| Crystal | Symmetry | Case | Theory | Cell volume per atom [Å³ per atom] |
|---|---|---|---|---|
| BaBi2S5Sr | Cm | - | PET-OMAD-S (machine-learned potential) | 28.7 |
| CuIr2Zn3 | Cmmm | - | DFT (r2SCAN) | 13.3 |
| Fe7Pt | Im-3m | - | DFT (PBEsol) | 11.9 |
| In3AlAs4 | R3m | +0.8% uniaxial strain along [11-20] | r²SCAN+D4 | 26.8 |
| Ag4AuCa | R3m | - | DFT (r2SCAN) | 19.8 |
| ordered Mg0.8Zn0.2O | R3m | - | r²SCAN+D4 | 11.8 |
| GeO4Ti | P2_12_12 | - | DFT (PBEsol) | 9.7 |
| Rb2ZrClI5 | I4mm | - | r²SCAN+rVV10+SOC | 40.3 |